DFT results

Ti6Nb2VZn3 in Cmmm | r2SCAN meta-GGA | longest distance from V to its first shell of neighbours: 3.195 Å
orthorhombic VRh in Cmmm, +1.6% uniaxial strain parallel to [001] | r2SCAN meta-GGA | longest distance from V to its first shell of neighbours: 2.832 Å | mean transverse strain: -0.406 %
orthorhombic V3Cu in Cmmm, pressurized to 5 GPa | r2SCAN meta-GGA | longest distance from V to its first shell of neighbours: 3.058 Å | change in volume: -2.538 %